DFT results

Crystal  System  Method  Remark  Result
elementary step BBB* + * → B2* + B* on Ru(10-15)  -  harmonic transition-state theory on r2SCAN+rVV10//rev-vdW-DF2  the same calculation in rev-vdW-DF2 missed its lab check on barriers  log10 of the forward rate constant in s⁻¹ at 200 °C 6.4; log10 of the forward rate constant in s⁻¹ at 300 °C 7.5; log10 of the forward rate constant in s⁻¹ at 400 °C 8.3; 300 °C reverse rate constant per site at unit coverages, log10(k/s⁻¹) 7.5
the reaction cyclo[CCH2CH2CHCHCH2CH2CH]* + O* → cyclo[CCH2CH2CHCHCHCH2CH]* + OH* on Rh(211)  -  harmonic transition-state theory on RPBE//rev-vdW-DF2  a lower path, on which other bonds change too, may exist  lg(k_f/s⁻¹) at 200 °C, site-normalised, unit coverages -5.5; lg(k_f/s⁻¹) at 300 °C, site-normalised, unit coverages -2.4; lg(k_f/s⁻¹) at 400 °C, site-normalised, unit coverages -0.2; 300 °C reverse rate constant per site at unit coverages, log10(k/s⁻¹) -4.9
the reaction SiCl2F2* → SiCl2F* + F* on Si/Ti-terminated C54-TiSi2(131) (axes a < b < c)  -  harmonic transition-state theory on optB88-vdW//rev-vdW-DF2  the same calculation in rev-vdW-DF2 missed its lab check on barriers; DFT didn't follow the whole path  log10 of the forward rate constant in s⁻¹ at 200 °C 9.4; log10 of the forward rate constant in s⁻¹ at 300 °C 9.9; log10 of the forward rate constant in s⁻¹ at 400 °C 10.3; 300 °C reverse rate constant per site at unit coverages, log10(k/s⁻¹) -7.5; log10 of the reactive uptake coefficient per gas-surface collision at T = 300 °C -0.4
reaction NH2* → NH* + H* on Ir(111) precovered with 5.8 NH per nm²  1.03 nm² cell  harmonic transition-state theory on RPBE//rev-vdW-DF2  -  log10 of the forward rate constant in s⁻¹ at 200 °C 0.9; log10 of the forward rate constant in s⁻¹ at 300 °C 3.1; log10 of the forward rate constant in s⁻¹ at 400 °C 4.6; 300 °C reverse rate constant per site at unit coverages, log10(k/s⁻¹) 3.0
elementary step CH3CHO* + * → CH3CO* + H* on Mo(110)  -  harmonic transition-state theory on r2SCAN+rVV10//rev-vdW-DF2  the same calculation in rev-vdW-DF2 missed its lab check on barriers  log10 of the forward rate constant in s⁻¹ at 200 °C 11.0; log10 of the forward rate constant in s⁻¹ at 300 °C 11.4; log10 of the forward rate constant in s⁻¹ at 400 °C 11.7; 300 °C reverse rate constant per site at unit coverages, log10(k/s⁻¹) 5.0; log10 of the reactive uptake coefficient per gas-surface collision at T = 300 °C 0.0
dissociation of adsorbed Al(N(CH3)2) into adsorbed Al and adsorbed N(CH3)2 on the Al-terminated Al3Ta(110) surface  -  harmonic transition-state theory on RPBE//rev-vdW-DF2  -  log10 of the forward rate constant in s⁻¹ at 200 °C 11.2; log10 of the forward rate constant in s⁻¹ at 300 °C 11.7; log10 of the forward rate constant in s⁻¹ at 400 °C 12.0; 300 °C reverse rate constant per site at unit coverages, log10(k/s⁻¹) 7.7
reaction Ti(CH3CH(CH2)CH3)(CH3)Cl2* → Ti(CH3C(CH2)CH3)(CH3)Cl2* + H* on Al-terminated γ-TiAl(110)  -  harmonic transition-state theory on r2SCAN+rVV10//rev-vdW-DF2  the same calculation in rev-vdW-DF2 missed its lab check on barriers; the slab's lower magnetic state isn't used; further bonds break past the saddle  log10 of the forward rate constant in s⁻¹ at 200 °C 4.7; log10 of the forward rate constant in s⁻¹ at 300 °C 6.2; log10 of the forward rate constant in s⁻¹ at 400 °C 7.3; 300 °C reverse rate constant per site at unit coverages, log10(k/s⁻¹) 6.9
elementary step Al(C2H5)2* + RuF5* → Al(C2H5)2F* + RuF4* on Al-terminated RuAl(100)  -  harmonic transition-state theory on RPBE//rev-vdW-DF2  a lower minimum lies just before the saddle  lg(k_f/s⁻¹) at 200 °C, site-normalised, unit coverages 9.8; lg(k_f/s⁻¹) at 300 °C, site-normalised, unit coverages 10.5; lg(k_f/s⁻¹) at 400 °C, site-normalised, unit coverages 11.0
reaction Hf(HN(CH3)2)(N(CH3)2)N* → Hf(N(CH3)2)N* + HN(CH3)2* on Hf/N-terminated HfN(100)  -  harmonic transition-state theory on r2SCAN+rVV10//rev-vdW-DF2  the same calculation in rev-vdW-DF2 missed its lab check on barriers; the program warned about an electronic state  log10 of the forward rate constant in s⁻¹ at 200 °C 5.6; log10 of the forward rate constant in s⁻¹ at 300 °C 6.7; log10 of the forward rate constant in s⁻¹ at 400 °C 7.4; 300 °C reverse rate constant per site at unit coverages, log10(k/s⁻¹) 9.0
dissociation of HfCl4* into HfCl3* and Cl* on the Si-terminated HfSi(210) surface (lattice parameters b < c < a)  -  harmonic transition-state theory on rev-vdW-DF2  this method missed its lab check on barriers  log10 of the forward rate constant in s⁻¹ at 200 °C 8.4; log10 of the forward rate constant in s⁻¹ at 300 °C 9.2; log10 of the forward rate constant in s⁻¹ at 400 °C 9.7; 300 °C reverse rate constant per site at unit coverages, log10(k/s⁻¹) 8.9; log10 of the reactive uptake coefficient per gas-surface collision at T = 300 °C 0.0
the reaction Pt(cod)* → Pt* + cod* on Si-terminated PtSi(011) (axes b < a < c)  cod: 1,5-cyclooctadiene  harmonic transition-state theory on RPBE//rev-vdW-DF2  the saddle has no imaginary mode on a rigid slab  log10 of the forward rate constant in s⁻¹ at 200 °C -11.4; log10 of the forward rate constant in s⁻¹ at 300 °C -7.2; log10 of the forward rate constant in s⁻¹ at 400 °C -4.3; 300 °C reverse rate constant per site at unit coverages, log10(k/s⁻¹) -3.0
bond cleavage in CH3CH* yielding CH2CH* + H* on ε-TaN(10-11) terminated by N atoms  -  harmonic transition-state theory on RPBE//rev-vdW-DF2  the barrier may be too low, as DFT didn't follow the whole path  log10 of the forward rate constant in s⁻¹ at 200 °C 5.8; log10 of the forward rate constant in s⁻¹ at 300 °C 7.0; log10 of the forward rate constant in s⁻¹ at 400 °C 7.8; 300 °C reverse rate constant per site at unit coverages, log10(k/s⁻¹) 3.3